| formula | space group | method | remark | result |
|---|---|---|---|---|
| film of Ni3S2(10-11) on Li2O(111), fit 2 | - | r2SCAN+rVV10 with HSE06 band edges | this method failed a lab check: a barrier's change between two metals on one substrate | ΦBn 4.58 eV; ΦBp 2.09 eV |
| P-4m2 InGaSb2(112) [zincblende (110)] on R-3m Cs2O(0001) | - | r2SCAN+rVV10 | - | W_sep 0.306 J/m²; smallest cross-interface atomic separation 3.82 Å; interfacial dipole 2.19 eV |
| RuSi(100)/BeS(100), fit 2 | - | r2SCAN+rVV10 with HSE06 band edges | - | ΔEv (film relative to the substrate) 2.24 eV; ΔEc (film relative to the substrate) -1.14 eV |
| NaBr(110)/ScAlN2(010) [wurtzite (10-10)] | - | r2SCAN+rVV10 with HSE06 band edges | - | ΔEv (film relative to the substrate) -2.75 eV; ΔEc (film relative to the substrate) -1.62 eV |
| cubic Hf2TcIn | Fm-3m, #225 | r2SCAN | - | calculated bandgap energy 0.0 eV |
| CoAl2O4(110)/Si3Ge(112) [diamond structure (110)] | - | r2SCAN+rVV10 with HSE06 band edges | - | ΔEv (film relative to the substrate) -2.38 eV; ΔEc (film relative to the substrate) 1.88 eV |
| cubic TaW | Fd-3m, #227 | r2SCAN | - | incompressibility 259 GPa |
| In(101) on NbAs2(20-1), fit 4 | - | r2SCAN+rVV10 | - | W_sep 1.37 J/m²; smallest cross-interface atomic separation 2.73 Å; contact potential difference -1.18 eV |
| P4/nmm InBi(102) on 4H SiC(11-20) | - | r2SCAN+rVV10 with HSE06 band edges | this method failed a lab check: a barrier's change between two metals on one substrate | ΦBn 1.69 eV; ΦBp 1.46 eV |
| NiSi3P4(101) on ZnO(11-20) | - | r2SCAN+rVV10 | - | W_sep 1.53 J/m²; smallest cross-interface atomic separation 1.64 Å; interfacial dipole 0.423 eV |
| InP(110) on CdP2(100) | - | r2SCAN+rVV10 | - | W_sep 0.558 J/m²; smallest cross-interface atomic separation 2.28 Å; interfacial dipole 0.434 eV |
| monoclinic Ti5NbC3 | C2/m, #12 | r2SCAN | - | incompressibility 202 GPa |